Computed values

DFT-PBEsol predicts that the band of the Ge-H stretch of GeH bonded to Ge and two Si (one mode per cell) at the reacting site after the step AsH3(g) → AsH2* + H* (at the two atoms of one dimer (bare Ge and bare Ge)) on Si (001) (2×1 phase, H-capped elsewhere) (2.4 nm² cell) (remark: not checked against measurements; the product may have lower forms; rough, from few k-points) has an IR intensity per cell summed over both in-plane directions of 35 km/mol.
ωB97M-V//ωB97X-D3(BJ) predicts that the appearance of Zn⁺ from gas-phase ZnI under electron impact (co-products: I + 2 e⁻) (remark: not checked against measurements) has a 0 K thermochemical threshold energy of 10.41 eV.
DFT (r2SCAN) predicts that N on O's site in amorphous In-Zn oxide (In:Zn = 5:1) (mean over sites, Fermi level at the conduction band minimum, against ½N2 and ½O2) (remark: a learned potential made the glass; not checked against measurements, and a related check on crystals missed) has an energy of formation for charge state +1 of 4.70 eV and an energy of formation for charge state -1 of 4.70 eV.
RPBE//r²SCAN+rVV10 gives the reaction NH3 → NH2* + H* (dissociative adsorption) on bare (0001)-oriented α-Al₂O₃ substrate (1.37 nm² cell) (remark: r2SCAN+rVV10 missed its lab check on barriers) an E_a (relative to the adsorbed state) of 0.96 eV, a ΔE_TS with reactants at infinite separation as reference of -0.37 eV and an energy barrier of the reverse step of 0.13 eV.
RPBE ΔSCF on r²SCAN+rVV10 geometries gives an N atom (in C8H23HfN4; bonded to 2 C and Hf, and to W of the surface; one of 3 alike) of reacted Hf(NMe2)4 (split into C8H23HfN4 (on W) and H (on W)) on clean W(110) surface (coverage 0.88 per nm²) (remark: its lab check passed, but had no case like this; other products may be lower) a N 1s BE (vs. E_F, one-point calibration to experiment) of 398.85 eV.
ωB97M-V//ωB97X-D3(BJ) gives the gas-phase dissociation SbH2(NMe2)⁺ → SbH(NMe2) + H⁺ (remark: not checked against measurements) a ΔE_diss(0 K) of 8.50 eV.
r²SCAN+rVV10 gives SiF2 adsorbed on bare NiSi(010), in the setting Pnma, whose b is the shortest axis (coverage 0.89 per nm², intact) (remark: the thin slab distorts; the surface is metastable, as it has a lower form; at best metastable, as a reacted form is lower in r2SCAN+rVV10) a sum of the net atomic Bader charges over the adsorbate of -0.12 e and a Φ(with adsorbate) − Φ(without adsorbate) of 0.36 eV.
r²SCAN+rVV10 gives an unsupported ZnO(110) film (NaCl structure, Fm-3m, 3 cation layers) (bare) (remark: not checked against measurements; it may have no barrier to the lower form; only metastable) an effective coordination number in cation layer 1 from the surface, averaged over both faces of 4.0 and an effective coordination number in cation layer 2 from the surface, averaged over both faces of 6.0.
scalar-relativistic Hartree-Fock predicts that a pair of neutral As and Os atoms in vacuum (lowest electronic state found, relative to the separate atoms) (remark: not checked against measurements) has an interaction energy ΔE_int at 0.8 Å of 509.2 eV and an interaction energy ΔE_int at 0.9 Å of 313.7 eV.
rev-vdW-DF2 gives the reaction CHC* → CH* + C* on Ru(0001) precovered with 3.9 CO per nm² (1.02 nm² cell) (remark: not checked against measurements) a reaction energy with each species adsorbed separately of -0.12 eV.
DFT (r2SCAN) predicts that the point defect Ba(Ti) in rutile TiO₂ in P4₂/mnm, No. 136 has a shortest Ba–O separation, defect charge 0 of 2.35 Å, an off-centre displacement of the Ba atom at charge 0 of 0.64 Å, a shortest Ba–O separation, defect charge -2 of 2.33 Å and an off-centre displacement of the Ba atom at charge -2 of 0.38 Å.
DFT (r2SCAN) gives Sn on Si's site at the Si core of the basal 30° Shockley partial in C1 Si1 in P6₃mc, No. 186 (4H polytype, Burgers vector 1/3⟨1-100⟩, line along ⟨11-20⟩, glide plane (0001), core structure: glide set, with its core atoms paired along the line, one defect per 12.3 Å of line) a d_min(Sn–X) in bulk, X = any neighboring atom, charge state 0 of 2.09 Å, a Lowdin charge of Sn, bulk defect in charge state 0 of 1.09 e and a V_rel in bulk (charge state 0) of 9.6 Å3.
HSE06 (relaxed in HSE06) predicts that interstitial hydrogen in amorphous indium gallium zinc oxide (In:Ga:Zn = 3:1:1) (168-atom sample no. 3) (remark: a learned potential made the glass; not checked against measurements; the RPA puts such levels lower in energy) has a thermodynamic transition level (+1/-1) below E_C (most favorable site per charge state, only hydride configurations at q = -1) of -1.23 eV and a (+1/-1) charge transition level below the conduction band minimum, between the most stable site of each charge state of -0.70 eV.
hybrid DFT (HSE06) gives AlN (wurtzite), Zn content 6.25% and Mo content 2.08% of cation sites (stress-free, one quasi-random Al44Zn3MoN48 cell) a static dielectric tensor component ε_11 = ε_22 at constant strain (3 ∥ c) of 8.31 and an ε_∥(0) for E ∥ c at fixed strain of 10.30.
HSE06 on r²SCAN geometries gives an O atom (neighbours Ga at 1.85 Å (which has 4 O), Zn at 1.96 Å (4 O), Zn at 2.06 Å (4 O), In at 2.27 Å (6 O); 2.86 Å from the defect) at an O vacancy (charge +2; the missing O was bonded to 1 In, 1 Ga and 2 Zn; nearest metals Zn at 2.4 Å, In at 2.4 Å, Zn at 2.6 Å, Ga at 2.8 Å and Ga at 3.6 Å) in amorphous In-Ga-Zn oxide (In:Ga:Zn = 1:1:2) (remark: such values missed their lab check; a learned potential made the glass; includes a lasting rearrangement of the glass) a ¹⁷O quadrupole coupling C_Q (eQV_zz/h) of -2.31 MHz and a quadrupole asymmetry parameter η of 0.67.
r²SCAN+rVV10 predicts that Mn at the coherent interface of Cu(111) with two sheets of h-BN (one solute atom per 0.66 nm², matched at 1:1 surface cells, rotated by 0°, BN strained by 0.7% and 0.7%) (remark: not checked against measurements; an idealized interface, with no sites tried inside the BN) has a minimum segregation energy over all sites, relative to a substitutional site in bulk Cu (negative if bound) of -0.09 eV.